DFT results

Task: estimate the r²SCAN+rVV10 result for antipolar orthorhombic Pbca Hf₀.₅Zr₀.₅O₂ with an uncompensated oxygen-vacancy concentration of 1.56% of O sites (epitaxially strained to the (001) plane of the polar phase at 0% biaxial strain, in its own lowest-energy orientation, single Hf₁₆Zr₁₆O₆₃ SQS).
Answer: mean Bader charge of Hf 2.73 e, mean Bader charge of Zr 2.61 e and mean Bader charge of O -1.36 e